Calculations on gaseous ZrH2Cl2 (name: dichlorodihydridozirconium) with binary-encounter-Bethe (BEB) theory on G0W0 levels//ωB97X-D3(BJ) (remark: not checked against measurements) yield a total electron impact ionisation cross-section at 12 eV of 0.123 Å², a total electron impact ionisation cross-section at 15 eV of 1.91 Å², a total electron impact ionisation cross-section at 20 eV of 5.13 Å², a total electron impact ionisation cross-section at 30 eV of 8.98 Å², a total electron impact ionisation cross-section at 50 eV of 11.7 Å² and a total electron impact ionisation cross-section at 70 eV of 12.1 Å².
Calculations on gaseous TeOCl2 (name: dichlorooxotellurium) with binary-encounter-Bethe (BEB) theory on G0W0 levels//ωB97X-D3(BJ) (remark: not checked against measurements) yield a total electron impact ionisation cross-section at 12 eV of 0.173 Å², a total electron impact ionisation cross-section at 15 eV of 1.67 Å², a total electron impact ionisation cross-section at 20 eV of 4.71 Å², a total electron impact ionisation cross-section at 30 eV of 8.76 Å², a total electron impact ionisation cross-section at 50 eV of 12.0 Å² and a total electron impact ionisation cross-section at 70 eV of 12.6 Å².
Calculations on gaseous SiMe3(NCO) (name: (isocyanato)trimethylsilane) with binary-encounter-Bethe (BEB) theory on G0W0 levels//ωB97X-D3(BJ) (remark: not checked against measurements) yield a total electron impact ionisation cross-section at 12 eV of 0.250 Å², a total electron impact ionisation cross-section at 15 eV of 1.53 Å², a total electron impact ionisation cross-section at 20 eV of 5.39 Å², a total electron impact ionisation cross-section at 30 eV of 11.1 Å², a total electron impact ionisation cross-section at 50 eV of 15.9 Å² and a total electron impact ionisation cross-section at 70 eV of 17.1 Å².
With binary-encounter-Bethe (BEB) theory on G0W0 levels//ωB97X-D3(BJ), we obtain for gaseous [ZnCl2]2 (name: zinc dichloride dimer) (remark: not checked against measurements) a total electron impact ionisation cross-section at 12 eV of 0.136 Å², a total electron impact ionisation cross-section at 15 eV of 2.05 Å², a total electron impact ionisation cross-section at 20 eV of 5.96 Å², a total electron impact ionisation cross-section at 30 eV of 11.6 Å², a total electron impact ionisation cross-section at 50 eV of 16.5 Å² and a total electron impact ionisation cross-section at 70 eV of 17.7 Å².
Calculations on gaseous CoH2 (name: cobalt dihydride) with binary-encounter-Bethe (BEB) theory on G0W0 levels//ωB97X-D3(BJ) (remark: not checked against measurements) yield a total electron impact ionisation cross-section at 12 eV of 0.359 Å², a total electron impact ionisation cross-section at 15 eV of 1.14 Å², a total electron impact ionisation cross-section at 20 eV of 2.31 Å², a total electron impact ionisation cross-section at 30 eV of 3.67 Å², a total electron impact ionisation cross-section at 50 eV of 4.61 Å² and a total electron impact ionisation cross-section at 70 eV of 4.77 Å².
Calculations on gaseous SnH3(vinyl) (name: trihydrido(vinyl)tin) with binary-encounter-Bethe (BEB) theory on G0W0 levels//ωB97X-D3(BJ) (remark: not checked against measurements) yield a total electron impact ionisation cross-section at 12 eV of 0.412 Å², a total electron impact ionisation cross-section at 15 eV of 2.01 Å², a total electron impact ionisation cross-section at 20 eV of 4.65 Å², a total electron impact ionisation cross-section at 30 eV of 8.13 Å², a total electron impact ionisation cross-section at 50 eV of 10.4 Å² and a total electron impact ionisation cross-section at 70 eV of 10.6 Å².
With binary-encounter-Bethe (BEB) theory on G0W0 levels//ωB97X-D3(BJ), we obtain for gaseous SiMe3(hfac) (name: (hexafluoroacetylacetonato)trimethylsilane) (remark: not checked against measurements) a total electron impact ionisation cross-section at 12 eV of 0.359 Å², a total electron impact ionisation cross-section at 15 eV of 1.82 Å², a total electron impact ionisation cross-section at 20 eV of 6.96 Å², a total electron impact ionisation cross-section at 30 eV of 16.5 Å², a total electron impact ionisation cross-section at 50 eV of 25.9 Å² and a total electron impact ionisation cross-section at 70 eV of 29.1 Å².
Calculations on gaseous PbOF2 (name: difluorooxolead) with binary-encounter-Bethe (BEB) theory on Hartree-Fock orbitals with an ωB97M-V threshold (remark: not checked against measurements; too low, as an outer core shell is left out) yield a total electron impact ionisation cross-section at 12 eV of 0.111 Å², a total electron impact ionisation cross-section at 15 eV of 0.569 Å², a total electron impact ionisation cross-section at 20 eV of 1.67 Å² and a total electron impact ionisation cross-section at 30 eV of 3.78 Å².
With binary-encounter-Bethe (BEB) theory on G0W0 levels//ωB97X-D3(BJ), we obtain for gaseous SnOF2 (name: difluorooxotin) (remark: not checked against measurements) a total electron impact ionisation cross-section at 12 eV of 0.0615 Å², a total electron impact ionisation cross-section at 15 eV of 0.540 Å², a total electron impact ionisation cross-section at 20 eV of 1.87 Å², a total electron impact ionisation cross-section at 30 eV of 4.11 Å², a total electron impact ionisation cross-section at 50 eV of 6.31 Å² and a total electron impact ionisation cross-section at 70 eV of 7.10 Å².
Calculations on gaseous LaCl3(thf) (name: trichloro(tetrahydrofuran)lanthanum) with binary-encounter-Bethe (BEB) theory on Hartree-Fock orbitals with an ωB97M-V threshold (remark: not checked against measurements) yield a total electron impact ionisation cross-section at 12 eV of 0.469 Å², a total electron impact ionisation cross-section at 15 eV of 3.44 Å², a total electron impact ionisation cross-section at 20 eV of 8.88 Å², a total electron impact ionisation cross-section at 30 eV of 16.5 Å², a total electron impact ionisation cross-section at 50 eV of 23.2 Å² and a total electron impact ionisation cross-section at 70 eV of 24.6 Å².
Calculations on gaseous ZnCl(OMe) (name: chloro(methoxo)zinc) with binary-encounter-Bethe (BEB) theory on G0W0 levels//ωB97X-D3(BJ) (remark: not checked against measurements) yield a total electron impact ionisation cross-section at 12 eV of 0.224 Å², a total electron impact ionisation cross-section at 15 eV of 1.35 Å², a total electron impact ionisation cross-section at 20 eV of 3.59 Å², a total electron impact ionisation cross-section at 30 eV of 6.92 Å², a total electron impact ionisation cross-section at 50 eV of 9.92 Å² and a total electron impact ionisation cross-section at 70 eV of 10.8 Å².
Calculations on gaseous n-Si4H10 (name: tetrasilane) with binary-encounter-Bethe (BEB) theory on G0W0 levels//ωB97X-D3(BJ) (remark: not checked against measurements) yield a total electron impact ionisation cross-section at 12 eV of 0.750 Å², a total electron impact ionisation cross-section at 15 eV of 3.71 Å², a total electron impact ionisation cross-section at 20 eV of 8.71 Å², a total electron impact ionisation cross-section at 30 eV of 15.0 Å², a total electron impact ionisation cross-section at 50 eV of 18.3 Å² and a total electron impact ionisation cross-section at 70 eV of 18.2 Å².